crystal & space group & functional & result \\
\hline
SrLaZnRuO₆ & Pc & r2SCAN, with HSE06's ε∞ & max. Gamma-point phonon frequency (incl. LO/TO splitting) 714 cm^-1; birefringence in the static limit 0.276 \\
Ca₂MnTiO₅ & Ima2 & r2SCAN+U, with HSE06's ε∞ & max. Gamma-point phonon frequency (incl. LO/TO splitting) 807 cm^-1; highest principal index of refraction 2.08 \\